Computed values

gaseous OsOF4⁻, doublet, anion of: tetrafluorooxoosmium
functional: r²SCAN-D4//ωB97X-D3(BJ)
quartet–doublet electronic energy gap (E_Q − E_D): 0.01 eV

gaseous TaCl2(OEt)⁻, doublet, anion of: dichloro(ethoxo)tantalum
functional: PBE0-D3(BJ)//ωB97X-D3(BJ)
quartet–doublet electronic energy gap (E_Q − E_D): 0.08 eV

gaseous WF3(OH)⁻, doublet, anion of: trifluoro(hydroxo)tungsten
functional: PBE0-D3(BJ)//ωB97X-D3(BJ)
quartet–doublet electronic energy gap (E_Q − E_D): 0.10 eV

gaseous Ta(NEtMe)2, name: bis(ethylmethylamido)tantalum
functional: r²SCAN-D4//ωB97X-D3(BJ)
quartet–doublet electronic energy gap (E_Q − E_D): 0.12 eV